Calculated properties

[RPBE ΔSCF on r2SCAN+rVV10 geometries] clean Cu(111) surface, N atom (bonded to N and C, and to Cu of the surface) of intact adsorbed benzotriazole, coverage 1.14 per nm² (remark: not checked against measurements): core-level N 1s binding-energy shift (relative to N bonded to N and C in gaseous benzotriazole, after adding the adsorbate-free surface's work function) = -1.06 eV
[PBEsol ΔSCF on r2SCAN+rVV10 geometries] α-cristobalite SiO2(101) surface with 4.9 single silanol groups per nm², N atom (in C4H13N2Sn; bonded to 2 C and Sn; accepting an H bond from O; one of 2 alike) of the adsorbed product of the step O-Sn(NMe2)3* → O-SnH(NMe2)2* + MeN=CH2 (earlier: Sn(NMe2)4 binds at O-H and loses NMe2 as HNMe2), coverage 0.61 per nm² (remark: not checked against measurements; the product may have lower forms): core-level N 1s binding-energy shift (relative to N bonded to 2 C and Sn in gaseous Sn(NMe2)4) = 1.11 eV
[RPBE ΔSCF on r2SCAN+rVV10 geometries] bare RuAl(110), N atom (in C8H24N4Ta; bonded to 2 C and Ta; N-C 1.45 to 1.46 Å, N-Ta 2.01 Å) of reacted Ta(NMe2)5 (split into C8H24N4Ta (on Al and Ru), C2H5N (on Al and Ru) and H (on Ru)), coverage 1.00 per nm² (remark: not checked against measurements; other products may be lower): core-level N 1s binding-energy shift (relative to N bonded to 2 C and Ta in gaseous Ta(NMe2)5, the mean over its unlike such atoms, after adding the adsorbate-free surface's work function) = 0.16 eV
[PBEsol ΔSCF on r2SCAN geometries] hafnon (HfSiO4), O vacancy defect neighboring a N-on-O substitution, charge +1, atom: N with 1 Si at 1.63 Å and 2 Hf at 2.15 Å, part of the defect (remark: such values missed their lab check): core-level N 1s binding-energy shift (relative to N on O's site at charge -1) = 1.18 eV
[HSE06 ΔSCF on r2SCAN geometries] β-Si3N4 (space group P6_3/m), H interstitial neighboring a C-on-Si substitution, charge -1, atom: N with 1 C at 1.54 Å and 2 Si at 1.75 to 1.76 Å, 1.5 Å from the defect (remark: such values missed their lab check): core-level N 1s binding-energy shift (relative to the same site in the perfect crystal) = -0.17 eV, core-level N 1s binding-energy shift (relative to the mean over N's sites in the perfect crystal) = -0.07 eV
[RPBE ΔSCF on r2SCAN+rVV10 geometries] O-covered Ir(111) (0.25 ML, fcc sites, 2×2), N atom (bonded to H, N and C; donating an H bond to O) of intact adsorbed benzotriazole, coverage 0.98 per nm² (remark: not checked against measurements): core-level N 1s binding-energy shift (relative to N bonded to H, C and N in gaseous benzotriazole, after adding the adsorbate-free surface's work function) = -0.92 eV
[r2SCAN ΔSCF on r2SCAN+rVV10 geometries] amorphous Al2O3 with 7.2 OH per nm², N atom (in C8H25MoN4; bonded to 2 C and Mo; one of 2 alike) of reacted Mo(NMe2)4 (turned into C8H25MoN4 (with H from the slab, on O)), coverage 0.90 per nm² (remark: not checked against measurements; one small patch, and a learned potential made the glass; the surface is metastable, as it has a lower form; other products may be lower): core-level N 1s binding-energy shift (relative to N bonded to 2 C and Mo in gaseous Mo(NMe2)4) = 0.84 eV, initial-state part of the N 1s shift (relative to N bonded to 2 C and Mo in gaseous Mo(NMe2)4) = 1.62 eV, final-state (screening) part of the N 1s shift (relative to N bonded to 2 C and Mo in gaseous Mo(NMe2)4) = -0.78 eV
[RPBE ΔSCF on r2SCAN+rVV10 geometries] clean Rh(111) surface, N atom (bonded to N, and to 2 Rh of the surface) of intact adsorbed N2O, coverage 1.01 per nm² (remark: not checked against measurements; at best metastable, as a reacted form is lower): core-level N 1s binding-energy shift (relative to N bonded to N in gaseous N2O, after adding the adsorbate-free surface's work function) = -5.82 eV
[HSE06 ΔSCF] Al0.25Ga0.75N/Si3N4 heterostructure formed on the polar surfaces of Al0.25Ga0.75N, N atom (bonded to 3 Si at 1.61 to 1.72 Å; 3.4 Å from the defect's centre; 5.6 Å into the amorphous Si3N4 from the interface at the N face (000-1) of Al0.25Ga0.75N) at an N vacancy (charge -1; 3.4 Å into the amorphous Si3N4 from the interface at the metal face (0001) of Al0.25Ga0.75N) in a stack (remark: atoms' shifts narrowly missed their lab check; one small model of the interface): core-level N 1s binding-energy shift (relative to the same atom without the defect) = -0.89 eV
[PBEsol ΔSCF on r2SCAN+rVV10 geometries] Si(100)-(2×1), with one OH and one H on each dimer, and every OH on the same side of the row, N atom (in C9H24HfN3; bonded to 2 C and Hf; one of 3 alike) of the adsorbed product of the step O-H* + Hf(NEtMe)4 → O-Hf(NEtMe)3* + HNEtMe, coverage 0.85 per nm² (remark: not checked against measurements; the product may have lower forms): core-level N 1s binding-energy shift (relative to N bonded to 2 C and Hf in gaseous Hf(NEtMe)4) = -0.35 eV
[r2SCAN ΔSCF] wurtzite GaN, H interstitial neighboring a S-on-N substitution, charge 0, atom: N with 4 Ga at 1.91 to 1.97 Å, 2.4 Å from the defect (remark: such values missed their lab check): core-level N 1s binding-energy shift (relative to the perfect crystal) = -0.39 eV, initial-state part of the N 1s shift (relative to the perfect crystal) = -0.37 eV, final-state (screening) part of the N 1s shift (relative to the perfect crystal) = -0.02 eV
[PBEsol ΔSCF on r2SCAN+rVV10 geometries] clean Ru(0001) surface, N atom (bonded to 3 F, and to Ru of the surface) of intact adsorbed NF3, coverage 0.99 per nm² (remark: not checked against measurements; at best metastable, as a reacted form is lower): core-level N 1s binding-energy shift (relative to N bonded to 3 F in gaseous NF3, after adding the adsorbate-free surface's work function) = -4.57 eV
[PBEsol ΔSCF on HSE06 geometries] Si(001)–Si3N4 interface, N atom (bonded to 4 Si at 1.83 to 1.95 Å; 5.4 Å from the defect's centre; 0.6 Å into the amorphous Si3N4 from the interface) at a Si vacancy with added 2 H (charge +1; spin moment 1 μB; 3.8 Å into the Si from the interface) in a stack (remark: atoms' shifts narrowly missed their lab check; one small model of the interface; the mean of any spin-split line): core-level N 1s binding-energy shift (relative to the same atom without the defect) = 1.58 eV
[r2SCAN ΔSCF] Si2N2O (space group Cmc2_1), O vacancy defect neighboring a B-on-Si substitution, charge +1, atom: N with 1 B at 1.47 Å and 2 Si at 1.74 to 1.75 Å, 1.5 Å from the defect (remark: such values missed their lab check): core-level N 1s binding-energy shift (relative to the perfect crystal) = 0.69 eV, initial-state part of the N 1s shift (relative to the perfect crystal) = 0.76 eV, final-state (screening) part of the N 1s shift (relative to the perfect crystal) = -0.07 eV
[PBEsol ΔSCF on r2SCAN geometries] wurtzite AlN (space group P63mc), Sc on Al's site, charge 0, atom: N with 3 Al at 1.86 to 1.88 Å and 1 Sc at 2.04 Å, 2.0 Å from the defect (remark: such values missed their lab check): core-level N 1s binding-energy shift (relative to the perfect crystal) = -0.36 eV
[RPBE ΔSCF on r2SCAN+rVV10 geometries] bare NiAl(110), N atom (bonded to 2 C and Si, and to Al of the surface) of intact adsorbed SiH2(NMe2)2, coverage 1.08 per nm² (remark: not checked against measurements): core-level N 1s binding-energy shift (relative to N bonded to 2 C and Si in gaseous SiH2(NMe2)2, after adding the adsorbate-free surface's work function) = 0.01 eV
[RPBE ΔSCF on r2SCAN+rVV10 geometries] Mo(110), with half a layer of O in threefold hollows (2×1), N atom (bonded to 3 C, and to Mo of the surface) of intact adsorbed NMe3, coverage 0.89 per nm² (remark: not checked against measurements): core-level N 1s binding-energy shift (relative to N bonded to 3 C in gaseous NMe3, after adding the adsorbate-free surface's work function) = -0.12 eV
[PBEsol ΔSCF on r2SCAN+rVV10 geometries] unpassivated germanium (100) in the p(2×2) tilted-dimer structure, N atom (bonded to 2 H and C, and to Ge of the surface) of intact adsorbed aniline, coverage 0.78 per nm² (remark: not checked against measurements): core-level N 1s binding-energy shift (relative to N bonded to 2 H and C in gaseous aniline) = 0.46 eV
[HSE06 ΔSCF on r2SCAN+rVV10 geometries] bare, unpassivated amorphous InGaZnO4, N atom (bonded to H and 2 Si, and to Ga of the surface; donating an H bond to O) of intact adsorbed SiMe3(NHSiMe3), coverage 0.86 per nm² (remark: not checked against measurements; one small patch, and a learned potential made the glass; a bond of the surface opens): core-level N 1s binding-energy shift (relative to N bonded to H and 2 Si in gaseous SiMe3(NHSiMe3)) = 1.58 eV
[PBEsol ΔSCF on r2SCAN+rVV10 geometries] TiN(100) (clean surface), N atom (bonded to 2 C and Hf) of intact adsorbed Hf(NMe2)4, coverage 0.86 per nm² (remark: not checked against measurements; the hole is probably overscreened in this small cell; a charge-transfer final state, so the main line may lie higher): core-level N 1s binding-energy shift (relative to N bonded to 2 C and Hf in gaseous Hf(NMe2)4, after adding the adsorbate-free surface's work function) = -1.26 eV
[PBEsol ΔSCF on r2SCAN geometries] amorphous Al2O3 sandwiched between TiN(001) electrodes with 5.2 additional O atoms/nm², N atom (bonded to 6 Ti at 2.10 to 2.15 Å; 3.0 Å from the defect's centre; 2.2 Å into the electrode from the electrode's outer plane) at an N vacancy (4.3 Å into the electrode from the electrode's outer plane) in a stack (remark: atoms' shifts narrowly missed their lab check; one small model of the interface; the stack has a lower, rebuilt form): core-level N 1s binding-energy shift (relative to the same atom without the defect) = 0.09 eV, initial-state part of the N 1s shift (relative to the same atom without the defect) = 0.07 eV, final-state (screening) part of the N 1s shift (relative to the same atom without the defect) = 0.02 eV
[PBEsol ΔSCF on r2SCAN+rVV10 geometries] clean m-HfO2(-111), N atom (bonded to 2 C and Hf, and to Hf of the surface; one of 2 alike) of intact adsorbed Hf(NMe2)4, coverage 0.76 per nm² (remark: not checked against measurements): core-level N 1s binding-energy shift (relative to N bonded to 2 C and Hf in gaseous Hf(NMe2)4) = -0.12 eV
[PBEsol ΔSCF on r2SCAN+rVV10 geometries] clean W(110) surface, N atom (in C8H23N4Zr; bonded to 2 C and Zr, and to W of the surface; one of 2 alike) of reacted Zr(NMe2)4 (split into C8H23N4Zr (on W) and H (on W)), coverage 0.88 per nm² (remark: not checked against measurements; other products may be lower): core-level N 1s binding-energy shift (relative to N bonded to 2 C and Zr in gaseous Zr(NMe2)4, after adding the adsorbate-free surface's work function) = 0.71 eV
[r2SCAN ΔSCF] cubic BN, Si-on-B substitution, charge -1, atom: N with 3 B at 1.51 to 1.57 Å and 1 Si at 1.69 Å, 1.7 Å from the defect (remark: such values missed their lab check): core-level N 1s binding-energy shift (relative to the perfect crystal) = -0.76 eV, initial-state part of the N 1s shift (relative to the perfect crystal) = -0.72 eV, final-state (screening) part of the N 1s shift (relative to the perfect crystal) = -0.04 eV